Calculated properties

cubic MgLaCdIn in No. 216 was studied in r2SCAN+D3(BJ)+SOC, where its volume equals 26 A^3/atom.